We ran r²SCAN on an O atom (bonded to 3 Ga; 3.58 Å from the defect) at an O vacancy (charge 0; the missing O was bonded to 4 Ga; nearest metals Ga at 1.8 Å, Ga at 2.1 Å, Ga at 2.3 Å, Ga at 2.3 Å and Ga at 3.2 Å) in amorphous In-Ga mixed oxide with a molar In-to-Ga ratio of 1:2 (remark: not checked against measurements; a learned potential made the glass; with the core hole its sign may differ) and found that its initial-state oxygen 1s core-electron binding energy minus its mean value in the film without defects is 0.58 eV and its initial-state O 1s core-level shift (CLS) from the same atom's binding energy in the pristine structure is 0.09 eV.
When an O atom (bonded to 2 Ga and 1 Zn; 3.30 Å from the defect) at an O vacancy holding two H (charge +2; as one H on metal and a hydroxyl; the missing O was bonded to 1 Ga and 3 Zn; nearest metals Ga at 1.7 Å, Zn at 2.1 Å, Zn at 2.2 Å, Zn at 2.7 Å and Ga at 3.0 Å) in a-InGaZnO (In:Ga:Zn = 1:3:2) is calculated with r²SCAN (remark: not checked against measurements; a learned potential made the glass; includes a lasting rearrangement of the glass; without the cell's charged background, about 0.2 eV higher per unit of positive charge; with the core hole its sign may differ), the initial-state oxygen 1s core-electron binding energy minus its mean value in the film without defects is -0.21 eV and the initial-state O 1s core-level shift (CLS) from the same atom's binding energy in the pristine structure is -0.15 eV.
When an O atom (bonded to 3 In; 3.23 Å from the defect) at an O vacancy holding two H (charge 0; as two H on metals; the missing O was bonded to 2 In and 1 Zn; nearest metals Zn at 1.9 Å, In at 2.0 Å, In at 2.1 Å, In at 3.1 Å and In at 3.4 Å) in amorphous In-Zn mixed oxide with a molar In-to-Zn ratio of 1:1 is calculated with r²SCAN (remark: not checked against measurements; a learned potential made the glass; includes a lasting rearrangement of the glass; with the core hole its sign may differ), the initial-state oxygen 1s core-electron binding energy minus its mean value in the film without defects is -0.24 eV and the initial-state O 1s core-level shift (CLS) from the same atom's binding energy in the pristine structure is -0.05 eV.
We ran r²SCAN on an O atom (neighbours Ga at 1.88 Å (which has 4 O), In at 2.12 Å (5 O), In at 2.20 Å (5 O), In at 2.51 Å (5 O); 2.2 Å from the defect) at an O vacancy holding one H (charge +1; as H on metal; the missing O was bonded to 2 In and 1 Ga; nearest metals Ga at 1.8 Å, In at 2.3 Å, In at 2.4 Å, Ga at 3.3 Å and Zn at 3.4 Å) in reduced-density amorphous InGaZnO$_4$ (ρ = 4.75 g cm⁻³) (remark: not checked against measurements; a learned potential made the glass; without the cell's charged background, about 0.2 eV higher per unit of positive charge; with the core hole its sign may differ) and found that its initial-state oxygen 1s core-electron binding energy minus its mean value in the film without defects is 0.82 eV and its initial-state O 1s core-level shift (CLS) from the same atom's binding energy in the pristine structure is 1.00 eV.
When an O atom (bonded to 2 Ga and 1 Zn; 2.61 Å from the defect) at an O vacancy holding one H (charge +1; as H on metal; the missing O was bonded to 3 In and 1 Ga; nearest metals Ga at 1.9 Å, In at 2.2 Å, In at 2.4 Å, In at 2.5 Å and Ga at 3.4 Å) in a-InGaZnO (In:Ga:Zn = 2:1:2) is calculated with r²SCAN (remark: not checked against measurements; a learned potential made the glass; without the cell's charged background, about 0.2 eV higher per unit of positive charge; with the core hole its sign may differ), the initial-state oxygen 1s core-electron binding energy minus its mean value in the film without defects is 0.24 eV and the initial-state O 1s core-level shift (CLS) from the same atom's binding energy in the pristine structure is 0.35 eV.
We ran r²SCAN on an O atom (bonded to 4 In; 2.60 Å from the defect) at an O vacancy holding two H (charge 0; as two H on metals; the missing O was bonded to 4 In; nearest metals In at 1.8 Å, In at 2.4 Å, In at 2.5 Å, In at 3.1 Å and In at 3.7 Å) in In$_2$O$_3$ in the amorphous phase (remark: not checked against measurements; a learned potential made the glass; with the core hole its sign may differ) and found that its initial-state oxygen 1s core-electron binding energy minus its mean value in the film without defects is -0.14 eV and its initial-state O 1s core-level shift (CLS) from the same atom's binding energy in the pristine structure is -0.05 eV.
When an O atom (bonded to 2 In, 1 Ga and 1 Zn; 2.62 Å from the defect) at interstitial H (charge -1; as H on metal; nearest metals Zn at 1.8 Å, In at 1.8 Å, Ga at 2.5 Å, Ga at 3.1 Å and In at 3.2 Å) in amorphous In-Ga-Zn oxide (In:Ga:Zn = 2:2:1) is calculated with r²SCAN (remark: not checked against measurements; a learned potential made the glass; usually not the lowest form at this charge; without the cell's charged background, about 0.2 eV higher per unit of positive charge; with the core hole its sign may differ), the initial-state oxygen 1s core-electron binding energy minus its mean value in the film without defects is -0.06 eV and the initial-state O 1s core-level shift (CLS) from the same atom's binding energy in the pristine structure is -0.31 eV.
We ran r²SCAN on an O atom (bonded to 3 Ga; 3.28 Å from the defect) at interstitial H (charge -1; as a hydroxyl; nearest metals Ga at 2.4 Å, Ga at 2.6 Å, Ga at 2.7 Å, Ga at 2.8 Å and Ga at 2.9 Å) in amorphous Ga2O3 (remark: not checked against measurements; a learned potential made the glass; metals trap two of the electrons, and in HSE06 such forms are almost never as stable as charge +1; includes a lasting rearrangement of the glass; without the cell's charged background, about 0.2 eV higher per unit of positive charge; with the core hole its sign may differ) and found that its initial-state oxygen 1s core-electron binding energy minus its mean value in the film without defects is 0.03 eV and its initial-state O 1s core-level shift (CLS) from the same atom's binding energy in the pristine structure is -0.35 eV.
We ran r²SCAN on an O atom (bonded to 2 In, 1 Ga and 1 Zn; 3.53 Å from the defect) at interstitial H (charge +1; as a hydroxyl; nearest metals Ga at 2.4 Å, In at 2.6 Å, In at 2.9 Å, In at 3.1 Å and In at 3.3 Å) in a-InGaZnO (In:Ga:Zn = 10:1:1) (remark: not checked against measurements; a learned potential made the glass; includes a lasting rearrangement of the glass; without the cell's charged background, about 0.2 eV higher per unit of positive charge; with the core hole its sign may differ) and found that its initial-state oxygen 1s core-electron binding energy minus its mean value in the film without defects is 0.22 eV and its initial-state O 1s core-level shift (CLS) from the same atom's binding energy in the pristine structure is 0.02 eV.
When an O atom (bonded to 1 In and 3 Zn; 2.82 Å from the defect) at an O vacancy holding one H (charge +1; as H on metal; the missing O was bonded to 2 In and 2 Zn; nearest metals In at 2.1 Å, Zn at 2.2 Å, Zn at 2.6 Å, In at 2.6 Å and Zn at 3.3 Å) in amorphous In-Zn oxide (In:Zn = 2:1) is calculated with r²SCAN (remark: not checked against measurements; a learned potential made the glass; without the cell's charged background, about 0.2 eV higher per unit of positive charge; with the core hole its sign may differ), the initial-state oxygen 1s core-electron binding energy minus its mean value in the film without defects is -0.24 eV and the initial-state O 1s core-level shift (CLS) from the same atom's binding energy in the pristine structure is -0.27 eV.
We ran r²SCAN on an O atom (bonded to 3 In; to 4 In without the defect; 3.30 Å from the defect) at interstitial H (charge +1; as a hydroxyl; nearest metals Zn at 2.5 Å, In at 2.7 Å, In at 2.7 Å, In at 2.7 Å and Zn at 2.9 Å) in a-InGaZnO (In:Ga:Zn = 2:1:3) (remark: not checked against measurements; a learned potential made the glass; includes a lasting rearrangement of the glass; without the cell's charged background, about 0.2 eV higher per unit of positive charge; with the core hole its sign may differ) and found that its initial-state oxygen 1s core-electron binding energy minus its mean value in the film without defects is -0.57 eV and its initial-state O 1s core-level shift (CLS) from the same atom's binding energy in the pristine structure is -0.64 eV.
When an O atom (bonded to 4 Zn; 3.11 Å from the defect) at an O vacancy (charge 0; the missing O was bonded to 1 In and 3 Zn; nearest metals Zn at 1.7 Å, Zn at 1.8 Å, Zn at 2.1 Å, In at 2.2 Å and Zn at 2.9 Å) in amorphous In-Zn mixed oxide with a molar In-to-Zn ratio of 1:5 is calculated with r²SCAN (remark: not checked against measurements; a learned potential made the glass; it may ionize in a larger cell; with the core hole its sign may differ), the initial-state oxygen 1s core-electron binding energy minus its mean value in the film without defects is 0.47 eV and the initial-state O 1s core-level shift (CLS) from the same atom's binding energy in the pristine structure is -0.01 eV.
We ran r²SCAN on an O atom (bonded to 1 In and 2 Ga; 3.98 Å from the defect) at interstitial H (charge +1; as a hydroxyl; nearest metals Ga at 2.4 Å, In at 2.6 Å, In at 2.6 Å, In at 2.9 Å and In at 3.2 Å) in amorphous In-Ga mixed oxide with a molar In-to-Ga ratio of 1:1 (remark: not checked against measurements; a learned potential made the glass; without the cell's charged background, about 0.2 eV higher per unit of positive charge; with the core hole its sign may differ) and found that its initial-state oxygen 1s core-electron binding energy minus its mean value in the film without defects is 0.79 eV and its initial-state O 1s core-level shift (CLS) from the same atom's binding energy in the pristine structure is 0.01 eV.
We ran r²SCAN on an O atom (bonded to 3 In and 1 Ga; 3.96 Å from the defect) at interstitial H (charge -1; as H on metal; nearest metals Ga at 1.6 Å, In at 2.1 Å, Ga at 2.9 Å, Ga at 3.3 Å and Ga at 3.7 Å) in a-InGaZnO (In:Ga:Zn = 2:1:1) (remark: not checked against measurements; a learned potential made the glass; usually not the lowest form at this charge; includes a lasting rearrangement of the glass; without the cell's charged background, about 0.2 eV higher per unit of positive charge; with the core hole its sign may differ) and found that its initial-state oxygen 1s core-electron binding energy minus its mean value in the film without defects is -0.16 eV and its initial-state O 1s core-level shift (CLS) from the same atom's binding energy in the pristine structure is -0.01 eV.
When an O atom (bonded to 1 In, 1 Ga and 2 Zn; 3.01 Å from the defect) at an O vacancy holding one H (charge -1; as H on metal; the missing O was bonded to 2 In and 2 Zn; nearest metals In at 1.3 Å, In at 1.7 Å, In at 2.8 Å, Zn at 3.8 Å and Ga at 3.8 Å) in a-InGaZnO (In:Ga:Zn = 3:1:2) is calculated with r²SCAN (remark: not checked against measurements; a learned potential made the glass; metals trap two of the electrons, and in HSE06 such forms are almost never as stable as charge +1; without the cell's charged background, about 0.2 eV higher per unit of positive charge; with the core hole its sign may differ), the initial-state oxygen 1s core-electron binding energy minus its mean value in the film without defects is 0.93 eV and the initial-state O 1s core-level shift (CLS) from the same atom's binding energy in the pristine structure is 0.42 eV.
When an O atom (bonded to 1 In, 2 Ga and 1 Zn; 3.18 Å from the defect) at an O vacancy (charge 0; the missing O was bonded to 2 In and 2 Ga; nearest metals In at 1.9 Å, Ga at 2.2 Å, In at 2.3 Å, Ga at 2.4 Å and In at 2.9 Å) in a-InGaZnO (In:Ga:Zn = 3:2:1) is calculated with r²SCAN (remark: not checked against measurements; a learned potential made the glass; with the core hole its sign may differ), the initial-state oxygen 1s core-electron binding energy minus its mean value in the film without defects is -0.57 eV and the initial-state O 1s core-level shift (CLS) from the same atom's binding energy in the pristine structure is 0.03 eV.
When an O atom (bonded to 1 In, 1 Ga and 2 Zn; to 1 In and 2 Zn without the defect; 2.93 Å from the defect) at interstitial H (charge -1; as H on metal; nearest metals Zn at 1.6 Å, Zn at 1.7 Å, Zn at 2.9 Å, Ga at 3.2 Å and In at 3.5 Å) in a-InGaZnO (In:Ga:Zn = 1:1:4) is calculated with r²SCAN (remark: not checked against measurements; a learned potential made the glass; usually not the lowest form at this charge; includes a lasting rearrangement of the glass; without the cell's charged background, about 0.2 eV higher per unit of positive charge; with the core hole its sign may differ), the initial-state oxygen 1s core-electron binding energy minus its mean value in the film without defects is 0.20 eV and the initial-state O 1s core-level shift (CLS) from the same atom's binding energy in the pristine structure is 0.75 eV.
When an O atom (neighbours In at 2.09 Å (which has 6 O), In at 2.09 Å (6 O), In at 2.19 Å (6 O); 2.58 Å from the defect) at interstitial H (charge -1; as H on metal; nearest metals Ga at 1.5 Å, In at 2.3 Å, In at 2.5 Å, In at 3.3 Å and Ga at 3.4 Å) in amorphous In-Ga mixed oxide with a molar In-to-Ga ratio of 3:1 is calculated with r²SCAN (remark: not checked against measurements; a learned potential made the glass; usually not the lowest form at this charge; includes a lasting rearrangement of the glass; without the cell's charged background, about 0.2 eV higher per unit of positive charge; with the core hole its sign may differ), the initial-state oxygen 1s core-electron binding energy minus its mean value in the film without defects is -0.74 eV and the initial-state O 1s core-level shift (CLS) from the same atom's binding energy in the pristine structure is -0.50 eV.
When an O atom (bonded to 3 In and 1 Ga; 3.11 Å from the defect) at interstitial H (charge -1; as a hydroxyl; nearest metals In at 2.5 Å, Zn at 2.6 Å, In at 2.7 Å, In at 2.7 Å and In at 3.0 Å) in a-InGaZnO (In:Ga:Zn = 4:1:1) is calculated with r²SCAN (remark: not checked against measurements; a learned potential made the glass; it may ionize in a larger cell; metals trap two of the electrons, and in HSE06 such forms are almost never as stable as charge +1; without the cell's charged background, about 0.2 eV higher per unit of positive charge; with the core hole its sign may differ), the initial-state oxygen 1s core-electron binding energy minus its mean value in the film without defects is -0.07 eV and the initial-state O 1s core-level shift (CLS) from the same atom's binding energy in the pristine structure is -0.36 eV.
When an O atom (bonded to 3 Ga; 2.45 Å from the defect) at interstitial H (charge +1; as a hydroxyl; nearest metals Ga at 2.5 Å, In at 2.7 Å, Zn at 2.7 Å, In at 2.9 Å and Ga at 2.9 Å) in a-InGaZnO (In:Ga:Zn = 1:2:1) is calculated with r²SCAN (remark: not checked against measurements; a learned potential made the glass; without the cell's charged background, about 0.2 eV higher per unit of positive charge; with the core hole its sign may differ), the initial-state oxygen 1s core-electron binding energy minus its mean value in the film without defects is 0.28 eV and the initial-state O 1s core-level shift (CLS) from the same atom's binding energy in the pristine structure is -0.09 eV.
We ran r²SCAN on an O atom (bonded to 3 In and 1 Zn; 3.36 Å from the defect) at interstitial H (charge -1; as H on metal; nearest metals In at 1.9 Å, In at 2.1 Å, In at 2.9 Å, In at 3.2 Å and In at 3.7 Å) in a-InGaZnO (In:Ga:Zn = 3:1:1) (remark: not checked against measurements; a learned potential made the glass; usually not the lowest form at this charge; includes a lasting rearrangement of the glass; without the cell's charged background, about 0.2 eV higher per unit of positive charge; with the core hole its sign may differ) and found that its initial-state oxygen 1s core-electron binding energy minus its mean value in the film without defects is 0.23 eV and its initial-state O 1s core-level shift (CLS) from the same atom's binding energy in the pristine structure is 0.02 eV.
When an O atom (bonded to 1 In, 1 Ga and 2 Zn; to 2 In and 2 Zn without the defect; 3.72 Å from the defect) at an O vacancy (charge +2; the missing O was bonded to 2 In and 2 Zn; nearest metals In at 2.0 Å, Zn at 2.4 Å, In at 2.5 Å, Zn at 3.2 Å and Zn at 3.3 Å) in a-InGaZnO (In:Ga:Zn = 1:1:2) is calculated with r²SCAN (remark: not checked against measurements; a learned potential made the glass; includes a lasting rearrangement of the glass; without the cell's charged background, about 0.2 eV higher per unit of positive charge; with the core hole its sign may differ), the initial-state oxygen 1s core-electron binding energy minus its mean value in the film without defects is -0.24 eV and the initial-state O 1s core-level shift (CLS) from the same atom's binding energy in the pristine structure is -0.28 eV.
We ran r²SCAN on an O atom (bonded to 2 In and 1 Zn; 3.75 Å from the defect) at interstitial H (charge -1; as H on metal; nearest metals In at 1.9 Å, In at 2.0 Å, In at 2.2 Å, Zn at 2.9 Å and In at 3.5 Å) in a-InGaZnO (In:Ga:Zn = 5:1:6) (remark: not checked against measurements; a learned potential made the glass; usually not the lowest form at this charge; includes a lasting rearrangement of the glass; without the cell's charged background, about 0.2 eV higher per unit of positive charge; with the core hole its sign may differ) and found that its initial-state oxygen 1s core-electron binding energy minus its mean value in the film without defects is -0.24 eV and its initial-state O 1s core-level shift (CLS) from the same atom's binding energy in the pristine structure is -0.11 eV.
We ran r²SCAN on an O atom (bonded to 4 Zn; 3.13 Å from the defect) at interstitial H (charge -1; as a hydroxyl; nearest metals Zn at 2.2 Å, Zn at 2.4 Å, Zn at 2.4 Å, In at 2.6 Å and Zn at 2.7 Å) in amorphous In-Zn mixed oxide with a molar In-to-Zn ratio of 1:3 (remark: not checked against measurements; a learned potential made the glass; it may ionize in a larger cell; metals trap two of the electrons, and in HSE06 such forms are almost never as stable as charge +1; includes a lasting rearrangement of the glass; without the cell's charged background, about 0.2 eV higher per unit of positive charge; with the core hole its sign may differ) and found that its initial-state oxygen 1s core-electron binding energy minus its mean value in the film without defects is -0.05 eV and its initial-state O 1s core-level shift (CLS) from the same atom's binding energy in the pristine structure is 0.19 eV.